Calculated properties

Task: estimate the PBEsol ΔSCF on r2SCAN+rVV10 geometries result for a surface Hf atom (bonded to 6 O, and to O of the adsorbate; 1.6 Å below the adsorbate-free surface's top heavy atom) beside the adsorbed product of the step Ru(dmbd)(CO)3 → Ru(dmbd)(CO)2* + CO (dmbd = 2,3-dimethylbutadiene) on surface-hydroxylated m-HfO2(-111) (2.3 OH_t and 2.3 OH_br per nm²) (areal coverage of 0.76 per square nanometer) (remark: its lab check passed, but had no case like this; its calibration, in a metal, may not carry over; the product may have lower forms; less sure for a transition metal in a compound).
Answer: Hf 4f7/2 binding energy (referenced to the vacuum level of the adsorbate-free surface, calibrated to one measured line) 21.24 eV